According to DFT-PBEsol, Al8C3Sn3 in No. 12 has a minimum first-shell coordination distance d_min of Sn of 2.683 Å and a longest Sn bond length in the first coordination shell of 3.288 Å.